Computed values

Calculations on ZnInF3 (space group Cmcm) with r2SCAN+rVV10 shifted to the HSE06 gap yield a refractive index for 589 nm light polarised parallel to the a-axis of 0.14, a refractive index along the b axis at 589 nm of 1.88 and an index of refraction along c at a wavelength of 589 nm of 1.89.